At the r2SCAN-D4/SMD//B3LYP-D4 with no outer waters level, the aqueous conversion of [Hf(C2H4NO2)(OH)2(H2O)3]⁺ (pentagonal bipyramidal, singlet, ligand bound by 1 amine N and 1 carboxyl O) to [Hf(C2H5NO2)(OH)3(H2O)2]⁺ (octahedral, singlet, ligand bound by 1 carboxyl O, protonated at amine N) (balanced by liquid water; ligand, in any protonation state: glycinate) (remark: not checked against measurements) shows a standard Gibbs energy change at 25 °C of -2.7 kJ/mol.
At the ωB97M-V/SMD//B3LYP-D4 with no outer waters level, the aqueous conversion of [Y(C4H5O6)(H2O)6]²⁺ (dodecahedral, singlet, ligand bound by 1 alcohol OH and 1 carboxyl O, protonated at alcohol O, carboxyl O and coordinated alcohol O) to [Y(C4H5O6)(H2O)7]²⁺ (dodecahedral, singlet, ligand bound by 1 carboxyl O, protonated at alcohol O ×2 and carboxyl O) (balanced by liquid water; ligand, in any protonation state: L-tartrate) (remark: not checked against measurements) shows a standard Gibbs energy change at 25 °C of 20.6 kJ/mol.
According to PBE0-D3(BJ)/SMD//B3LYP-D4 with no outer waters, the aqueous conversion of [Sn(C2H3O2)2(OH)2(H2O)2] (octahedral, singlet, ligand bound by 2 carboxyl O) to [Sn(C2H3O2)2(OH)2] (octahedral, singlet, ligand bound by 4 carboxyl O) (balanced by liquid water; ligand, in any protonation state: acetate) (remark: not checked against measurements) has a standard Gibbs energy change at 25 °C of -4.7 kJ/mol.
According to r2SCAN-D4/SMD//B3LYP-D4 with no outer waters, the aqueous conversion of [GaF3(OH)(H2O)]⁻ (trigonal bipyramidal, singlet) to [GaF3(OH)(H2O)2]⁻ (octahedral, singlet) (balanced by liquid water) (remark: not checked against measurements) has a standard Gibbs energy change at 25 °C of 19.6 kJ/mol.
According to LC-ωPBE-D3(BJ)/SMD//B3LYP-D4 with no outer waters, the aqueous conversion of [Ce(C2H4O7P2)(H2O)4]⁻ (roughly pentagonal bipyramidal, doublet, ligand bound by 3 phosphoryl O, protonated at alcohol O) to [Ce(C2H5O7P2)(OH)(H2O)3]⁻ (octahedral, doublet, ligand bound by 2 phosphoryl O, protonated at alcohol O and phosphoryl O) (balanced by liquid water; ligand, in any protonation state: 1-hydroxyethane-1,1-diphosphonate) (remark: not checked against measurements) has a standard Gibbs energy change at 25 °C of 8.3 kJ/mol.
At the ωB97M-V/SMD//B3LYP-D4 with no outer waters level, the aqueous conversion of [Ni(H2O2)(O2)(H2O)4]⁺ (octahedral, quartet, ligand bound by 1 O and 1 OH, protonated at O and coordinated O) to [Ni(H2O2)(O2)(H2O)3]⁺ (octahedral, doublet, ligand bound by 2 O and 1 OH, protonated at O and coordinated O) (balanced by liquid water; ligand, in any protonation state: peroxide) (remark: not checked against measurements; a ligand is largely a radical, so the oxidation state is only formal) shows a standard Gibbs energy change at 25 °C of 61.2 kJ/mol.
According to LC-ωPBE-D3(BJ)/SMD//B3LYP-D4 with no outer waters, the aqueous conversion of [Sr(C4H5O6)(H2O)7]⁺ (dodecahedral, singlet, ligand bound by 1 carboxyl O, protonated at alcohol O ×2 and carboxyl O) to [Sr(C4H5O6)(H2O)6]⁺ (capped square antiprismatic, singlet, ligand bound by 2 alcohol OH and 1 carboxyl O, protonated at carboxyl O and coordinated alcohol O ×2) (balanced by liquid water; ligand, in any protonation state: L-tartrate) (remark: not checked against measurements) has a standard Gibbs energy change at 25 °C of 6.8 kJ/mol.
According to ωB97M-V/SMD//B3LYP-D4 with no outer waters, the aqueous conversion of [Cr(C2H4NO2)2(H2O)2]⁺ (octahedral, quartet, ligand bound by 2 amine N and 2 carboxyl O) to [Cr(C2H4NO2)(C2H5NO2)(OH)(H2O)2]⁺ (octahedral, quartet, ligand bound by 1 amine N and 2 carboxyl O, protonated at amine N) (balanced by liquid water; ligand, in any protonation state: glycinate) (remark: not checked against measurements) has a standard Gibbs energy change at 25 °C of 28.5 kJ/mol.
According to LC-ωPBE-D3(BJ)/SMD//B3LYP-D4 with no outer waters, the aqueous conversion of [Cu(C4H5NO4)(H2O)2] (square pyramidal, doublet, ligand bound by 1 amine N and 2 carboxyl O) to [Cu(C4H5NO4)(H2O)3] (square pyramidal, doublet, ligand bound by 1 amine N and 1 carboxyl O) (balanced by liquid water; ligand, in any protonation state: L-aspartate) (remark: not checked against measurements) has a standard Gibbs energy change at 25 °C of 2.1 kJ/mol.
At the LC-ωPBE-D3(BJ)/SMD//B3LYP-D4 with no outer waters level, the aqueous conversion of [Cd(C2O4)2(H2O)2]²⁻ (distorted octahedral, singlet, ligand bound by 4 carboxyl O) to [Cd(C2O4)2(H2O)]²⁻ (trigonal bipyramidal, singlet, ligand bound by 4 carboxyl O) (balanced by liquid water; ligand, in any protonation state: oxalate) (remark: not checked against measurements) shows a standard Gibbs energy change at 25 °C of -5.2 kJ/mol.
According to PBE0-D3(BJ)/SMD//B3LYP-D4 with no outer waters, the aqueous conversion of [Mg(C4H3O6)(H2O)4]⁻ (octahedral, singlet, ligand bound by 1 alcohol O and 1 alcohol OH, protonated at coordinated alcohol O) to [Mg(C4H4O6)(OH)(H2O)2]⁻ (octahedral, singlet, ligand bound by 1 alcohol OH and 2 carboxyl O, protonated at alcohol O and coordinated alcohol O) (balanced by liquid water; ligand, in any protonation state: L-tartrate) (remark: not checked against measurements) has a standard Gibbs energy change at 25 °C of -6.1 kJ/mol.
At the PBE0-D3(BJ)/SMD//B3LYP-D4 with no outer waters level, the aqueous conversion of [Cd(C3H4N2)2(H2O)4]²⁺ (octahedral, singlet, ligand bound by 2 ring N, protonated at ring N ×2) to [Cd(C3H4N2)2(H2O)3]²⁺ (trigonal bipyramidal, singlet, ligand bound by 2 ring N, protonated at ring N ×2) (balanced by liquid water; ligand, in any protonation state: imidazole) (remark: not checked against measurements) shows a standard Gibbs energy change at 25 °C of 2.4 kJ/mol.
According to PBE0-D3(BJ)/SMD//B3LYP-D4 with no outer waters, the aqueous conversion of [Cu(C9H6NO)(H2O)4]⁺ (octahedral, doublet, ligand bound by 1 phenolic O and 1 ring N) to [Cu(C9H6NO)(H2O)2]⁺ (square planar, doublet, ligand bound by 1 phenolic O and 1 ring N) (balanced by liquid water; ligand, in any protonation state: 8-hydroxyquinolinate) (remark: not checked against measurements) has a standard Gibbs energy change at 25 °C of 1.0 kJ/mol.
According to ωB97M-V/SMD//B3LYP-D4 with no outer waters, the aqueous conversion of [Pb(C2H4NO2)(OH)(H2O)] (distorted seesaw, singlet, ligand bound by 1 amine N and 1 carboxyl O) to [Pb(C2H4NO2)(OH)] (trigonal pyramidal, singlet, ligand bound by 1 amine N and 1 carboxyl O) (balanced by liquid water; ligand, in any protonation state: glycinate) (remark: not checked against measurements) has a standard Gibbs energy change at 25 °C of -4.3 kJ/mol.
According to PBE0-D3(BJ)/SMD//B3LYP-D4 with no outer waters, the aqueous conversion of [Sn(C6H5O2)(H2O)2]⁺ (distorted seesaw, singlet, ligand bound by 1 phenolic O and 1 phenolic OH, protonated at coordinated phenolic O) to [Sn(C6H5O2)(H2O)3]⁺ (seesaw, singlet, ligand bound by 1 phenolic O, protonated at phenolic O) (balanced by liquid water; ligand, in any protonation state: catecholate) (remark: not checked against measurements) has a standard Gibbs energy change at 25 °C of 18.5 kJ/mol.
At the PBE0-D3(BJ)/SMD//B3LYP-D4 with no outer waters level, the aqueous conversion of [Ce(C4H5O6)(H2O)6]²⁺ (square antiprismatic, doublet, ligand bound by 1 alcohol OH and 1 carboxyl O, protonated at alcohol O, carboxyl O and coordinated alcohol O) to [Ce(C4H5O6)(H2O)6]²⁺ (capped square antiprismatic, doublet, ligand bound by 2 alcohol OH and 1 carboxyl O, protonated at carboxyl O and coordinated alcohol O ×2) (ligand, in any protonation state: L-tartrate) (remark: not checked against measurements) shows a standard Gibbs energy change at 25 °C of 10.0 kJ/mol.
According to r2SCAN-D4/SMD//B3LYP-D4 with no outer waters, the aqueous conversion of [Sb(C2H4NO2)2(OH)(H2O)] (distorted pentagonal pyramidal, singlet, ligand bound by 2 amine N and 2 carboxyl O) to [Sb(C2H4NO2)2(OH)] (seesaw, singlet, ligand bound by 2 amine N and 1 carboxyl O) (balanced by liquid water; ligand, in any protonation state: glycinate) (remark: not checked against measurements) has a standard Gibbs energy change at 25 °C of -1.9 kJ/mol.
At the PBE0-D3(BJ)/SMD//B3LYP-D4 with no outer waters level, the aqueous conversion of [Sr(C6H5O2)(H2O)7]⁺ (square antiprismatic, singlet, ligand bound by 1 phenolic O, protonated at phenolic O) to [Sr(C6H5O2)(H2O)5]⁺ (pentagonal bipyramidal, singlet, ligand bound by 1 phenolic O and 1 phenolic OH, protonated at coordinated phenolic O) (balanced by liquid water; ligand, in any protonation state: catecholate) (remark: not checked against measurements) shows a standard Gibbs energy change at 25 °C of -3.5 kJ/mol.
At the r2SCAN-D4/SMD//B3LYP-D4 with no outer waters level, the aqueous conversion of [Ru(C6H5O7)(H2O)3]⁻ (octahedral, singlet, ligand bound by 1 alcohol OH and 2 carboxyl O, protonated at coordinated alcohol O) to [Ru(C6H5O7)(H2O)4]⁻ (octahedral, singlet, ligand bound by 1 alcohol OH and 1 carboxyl O, protonated at coordinated alcohol O) (balanced by liquid water; ligand, in any protonation state: citrate) (remark: not checked against measurements) shows a standard Gibbs energy change at 25 °C of 37.2 kJ/mol.
According to ωB97M-V/SMD//B3LYP-D4 with no outer waters, the aqueous conversion of [Ba(C2H4NO2)(H2O)8]⁺ (capped square antiprismatic, singlet, ligand bound by 1 carboxyl O) to [Ba(C2H4NO2)(H2O)7]⁺ (dodecahedral, singlet, ligand bound by 1 carboxyl O) (balanced by liquid water; ligand, in any protonation state: glycinate) (remark: not checked against measurements) has a standard Gibbs energy change at 25 °C of 0.1 kJ/mol.
At the r2SCAN-D4/SMD//B3LYP-D4 with no outer waters level, the aqueous conversion of [Ti(H2PO4)2(OH)3(H2O)]⁻ (octahedral, singlet, ligand bound by 2 phosphoryl O, protonated at phosphoryl O ×4) to [Ti(HPO4)2(OH)(H2O)2]⁻ (octahedral, singlet, ligand bound by 3 phosphoryl O, protonated at phosphoryl O ×2) (balanced by liquid water; ligand, in any protonation state: phosphate) (remark: not checked against measurements) shows a standard Gibbs energy change at 25 °C of 3.9 kJ/mol.
According to ωB97M-V/SMD//B3LYP-D4 with 12 explicit outer waters and a learned potential's vibrations, the aqueous conversion of [Zr(C5H8NO4)(OH)3(H2O)] (octahedral, singlet, ligand bound by 2 carboxyl O, protonated at amine N) to [Zr(C5H7NO4)(OH)2(H2O)2] (pentagonal bipyramidal, singlet, ligand bound by 1 amine N and 2 carboxyl O) (balanced by liquid water; ligand, in any protonation state: L-glutamate) (remark: not checked against measurements; unsure by about 10 kJ/mol) has a standard Gibbs energy change at 25 °C of 8.0 kJ/mol.
At the LC-ωPBE-D3(BJ)/SMD//B3LYP-D4 with no outer waters level, the aqueous conversion of [Mn(C2O4)2(H2O)2]²⁻ (distorted octahedral, sextet, ligand bound by 4 carboxyl O) to [Mn(C2O4)2(H2O)]²⁻ (trigonal bipyramidal, sextet, ligand bound by 4 carboxyl O) (balanced by liquid water; ligand, in any protonation state: oxalate) (remark: not checked against measurements) shows a standard Gibbs energy change at 25 °C of -3.2 kJ/mol.
At the LC-ωPBE-D3(BJ)/SMD//B3LYP-D4 with no outer waters level, the aqueous conversion of [RuO2(C2H3O2)(OH)(H2O)] (trigonal bipyramidal, triplet, ligand bound by 1 carboxyl O) to [RuO2(C2H3O2)(OH)(H2O)] (trigonal bipyramidal, singlet, ligand bound by 1 carboxyl O) (ligand, in any protonation state: acetate) (remark: not checked against measurements) shows a standard Gibbs energy change at 25 °C of 7.2 kJ/mol.
According to LC-ωPBE-D3(BJ)/SMD//B3LYP-D4 with no outer waters, the aqueous conversion of [Zn(C6H12NO4)(H2O)2]⁺ (distorted octahedral, singlet, ligand bound by 2 alcohol OH, 1 amine N and 1 carboxyl O, protonated at coordinated alcohol O ×2) to [Zn(C6H12NO4)(H2O)]⁺ (trigonal bipyramidal, singlet, ligand bound by 2 alcohol OH, 1 amine N and 1 carboxyl O, protonated at coordinated alcohol O ×2) (balanced by liquid water; ligand, in any protonation state: bicinate) (remark: not checked against measurements) has a standard Gibbs energy change at 25 °C of 8.1 kJ/mol.
According to LC-ωPBE-D3(BJ)/SMD//B3LYP-D4 with no outer waters, the aqueous conversion of [Ge(C7H4O3)(OH)4]²⁻ (octahedral, singlet, ligand bound by 1 carboxyl O and 1 phenolic O) to [Ge(C7H4O3)(OH)4]²⁻ (trigonal bipyramidal, singlet, ligand bound by 1 phenolic O) (ligand, in any protonation state: salicylate) (remark: not checked against measurements) has a standard Gibbs energy change at 25 °C of 9.2 kJ/mol.
At the LC-ωPBE-D3(BJ)/SMD//B3LYP-D4 with no outer waters level, the aqueous conversion of [La(HO2)2(OH)(H2O)3] (roughly dodecahedral, singlet, ligand bound by 2 O and 2 OH, protonated at coordinated O ×2) to [La(HO2)2(OH)(H2O)4] (dodecahedral, singlet, ligand bound by 2 O and 1 OH, protonated at O and coordinated O) (balanced by liquid water; ligand, in any protonation state: peroxide) (remark: not checked against measurements) shows a standard Gibbs energy change at 25 °C of 22.4 kJ/mol.
According to ωB97M-V/SMD//B3LYP-D4 with no outer waters, the aqueous conversion of [Ca(HSO4)(H2O)7]⁺ (square antiprismatic, singlet, ligand bound by 1 sulfuryl O, protonated at sulfuryl O) to [Ca(HSO4)(H2O)5]⁺ (pentagonal bipyramidal, singlet, ligand bound by 2 sulfuryl O, protonated at sulfuryl O) (balanced by liquid water; ligand, in any protonation state: sulfate) (remark: not checked against measurements) has a standard Gibbs energy change at 25 °C of 3.4 kJ/mol.
At the ωB97M-V/SMD//B3LYP-D4 with 12 explicit outer waters and a learned potential's vibrations level, the aqueous conversion of [VF3(OH)(H2O)2]⁻ (octahedral, triplet) to [VF3(OH)(H2O)]⁻ (trigonal bipyramidal, triplet) (balanced by liquid water) (remark: not checked against measurements; unsure by about 10 kJ/mol) shows a standard Gibbs energy change at 25 °C of 7.0 kJ/mol.
At the LC-ωPBE-D3(BJ)/SMD//B3LYP-D4 with no outer waters level, the aqueous conversion of [Bi(C2H3O2)(OH)(H2O)4]⁺ (pentagonal pyramidal, singlet, ligand bound by 1 carboxyl O) to [Bi(C2H3O2)(OH)(H2O)2]⁺ (square pyramidal, singlet, ligand bound by 2 carboxyl O) (balanced by liquid water; ligand, in any protonation state: acetate) (remark: not checked against measurements) shows a standard Gibbs energy change at 25 °C of -15.1 kJ/mol.
At the LC-ωPBE-D3(BJ)/SMD//B3LYP-D4 with no outer waters level, the aqueous conversion of [Ni(C3H4N2)3(H2O)3]²⁺ (octahedral, triplet, ligand bound by 3 ring N, protonated at ring N ×3) to [Ni(C3H4N2)3(H2O)2]²⁺ (square pyramidal, triplet, ligand bound by 3 ring N, protonated at ring N ×3) (balanced by liquid water; ligand, in any protonation state: imidazole) (remark: not checked against measurements) shows a standard Gibbs energy change at 25 °C of 5.8 kJ/mol.
According to r2SCAN-D4/SMD//B3LYP-D4 with no outer waters, the aqueous conversion of [Ca(SO4)(H2O)7] (square antiprismatic, singlet, ligand bound by 1 sulfuryl O) to [Ca(SO4)(H2O)6] (capped trigonal prismatic, singlet, ligand bound by 1 sulfuryl O) (balanced by liquid water; ligand, in any protonation state: sulfate) (remark: not checked against measurements) has a standard Gibbs energy change at 25 °C of -3.8 kJ/mol.